Simulation summary

formula, space group, theory, result
IrZrSc₂, Cmcm, r2SCAN, elastic constant (C44) 11.0 GPa; elastic constant (C55) 48.5 GPa; elastic constant (C66) 46.9 GPa
La3AlSn3, C2/m, r2SCAN, mean Bader charge (La) 1.29 e; mean Bader charge (Al) 0.32 e; mean Bader charge (Sn) -1.40 e
Cu2MnGeTe2S2, C2, r2SCAN, elastic constant (C11) 93.5 GPa; elastic constant (C12) 50.8 GPa; elastic constant (C13) 40.7 GPa; elastic constant (C22) 82.3 GPa; elastic constant (C23) 54.0 GPa; elastic constant (C33) 95.1 GPa
Sc₅LaSb₆, C2/m, r2SCAN+rVV10, formation energy -1.16 eV/atom